## CdI2-type HfSe$_2$, under +1.5% shear between [1$\bar{1}$00] and [0001]
r2SCAN+D3(BJ) results
frequency of the lowest Γ-point optical mode (negative values denote imaginary frequencies): 104.1 cm-1

## gamma-SrRh$_2$As$_2$
r2SCAN meta-GGA results
frequency of the lowest Γ-point optical mode (negative values denote imaginary frequencies): 94.79 cm-1

## HfSn3S3Se5 [P3m1], +1.5% uniaxial strain along [11-20], other dimensions held
SevenNet-0+D3(BJ) (machine-learned potential) results
frequency of the lowest Γ-point optical mode (negative values denote imaginary frequencies): 12.20 cm-1

## LiAlS2 [I-42d]
r2SCAN meta-GGA results
frequency of the lowest Γ-point optical mode (negative values denote imaginary frequencies): 139.3 cm-1
one-third of the trace of the high-frequency dielectric tensor: 3.997
mean long-wavelength refractive index: 1.999
refractive index difference n$_e$ − n$_o$: 0.032

## Cs2Zn2SnTe4 [C2/m]
r2SCAN meta-GGA results
frequency of the lowest Γ-point optical mode (negative values denote imaginary frequencies): 40.11 cm-1

## BaMgGaSn$_2$ [I$\bar{4}$m2]
r2SCAN meta-GGA results
frequency of the lowest Γ-point optical mode (negative values denote imaginary frequencies): 41.43 cm-1

## Ti$_3$Mo [Immm]
PET-OMAD-S (machine-learned potential) results
frequency of the lowest Γ-point optical mode (negative values denote imaginary frequencies): 113.7 cm-1

## BeHg$_3$S$_4$ [I$\bar{4}$2m]
HSE06 hybrid DFT results
frequency of the lowest Γ-point optical mode (negative values denote imaginary frequencies): 34.19 cm-1